Computed values

At the PBE0-D3(BJ)//ωB97X-D3(BJ) level, dissociative ionization of gas-phase CH4 by electron impact to give CH3⁺ + H + 2e⁻ shows a thermochemical threshold at 0 K of 14.32 eV. At the B2GP-PLYP-D3(BJ)//ωB97X-D3(BJ) level, the gas-phase dissociative ionization e⁻ + Rh(thd)(CO)2 → Rh(thd)(CO) + CO⁺ + 2 e⁻ (thd: 2,2,6,6-tetramethyl-3,5-heptanedionato) (remark: not checked against measurements) shows a thermochemical threshold at 0 K of 16.47 eV. According to PBE0-D3(BJ)//ωB97X-D3(BJ), the gas-phase dissociative ionization e⁻ + SiMe3F → SiMe2F + CH3⁺ + 2 e⁻ (remark: not checked against measurements) has a thermochemical threshold at 0 K of 13.89 eV. At the B2GP-PLYP-D3(BJ)//ωB97X-D3(BJ) level, the gas-phase ion-pair formation e⁻ + TeCl(OEt) → TeCl⁻ + OEt⁺ (rearranged) + e⁻ (remark: not checked against measurements) shows a thermochemical threshold at 0 K of 6.27 eV. According to CCSD(T)//ωB97X-D3(BJ), the gas-phase ion-pair dissociation e⁻ + PdOBr → PdO⁺ + Br⁻ + e⁻ (remark: not checked against measurements) has a thermochemical threshold at 0 K of 8.16 eV. According to CCSD(T)//ωB97X-D3(BJ), the gas-phase dissociative electron attachment e⁻ + MoCpH → MoH⁻ + Cp (remark: not checked against measurements; some of this molecule's thresholds have a large triples correction; a ground state's spin is unsure; spin-contaminated) has a thermochemical threshold at 0 K of 2.67 eV. At the r²SCAN-D4//ωB97X-D3(BJ) level, the gas-phase dissociative ionization e⁻ + ZrCl2(NMe2)2 → ZrCl(NMe2)2⁺ + Cl + 2 e⁻ (remark: not checked against measurements) shows a thermochemical threshold at 0 K of 11.14 eV. According to CCSD(T)//ωB97X-D3(BJ), dissociative electron attachment to gas-phase SiFI yielding SiI⁻ + F (remark: not checked against measurements) has a thermochemical threshold at 0 K of 4.60 eV. At the CCSD(T)//ωB97X-D3(BJ) level, dissociative electron attachment to gas-phase SiH2Cl2 yielding SiHCl2⁻ + H (remark: not checked against measurements) shows a thermochemical threshold at 0 K of 1.57 eV. At the PBE0-D3(BJ)//ωB97X-D3(BJ) level, the gas-phase dissociative electron attachment e⁻ + InCl2(OPh) → InCl(OPh) + Cl⁻ (remark: not checked against measurements) shows a thermochemical threshold at 0 K of 0.04 eV. According to ωB97M-V//ωB97X-D3(BJ), the gas-phase dissociative ionization e⁻ + HfCp(NH2)3 → HfCp(NH2)2⁺ + NH2 + 2 e⁻ (remark: not checked against measurements) has a thermochemical threshold at 0 K of 9.89 eV. At the PBE0-D3(BJ)//ωB97X-D3(BJ) level, the ionizing electron–HfCl3(NiPr2) collision in the gas phase that yields the HfCl3 cation, a neutral NiPr2 fragment and 2 free electrons (remark: not checked against measurements) shows a thermochemical threshold at 0 K of 11.96 eV.